Crystal, Symmetry, Case, Functional, Result
auricupride (AuCu3), -, "Co-on-Cu substitution, 1 in 24", r²SCAN, mean density of states in a window of roughly ±0.4 eV centred on EF 0.301 states/eV per atom; near-EF spin polarization -6.29 %; net spin magnetisation per cell 1.754 μ_B; maximum local spin moment 1.948 μ_B
PdAu2Cu2Zn2, C2/m, "Hg-on-Zn substitution, 1 in 8", r²SCAN+SOC, mean density of states in a window of roughly ±0.4 eV centred on EF 0.297 states/eV per atom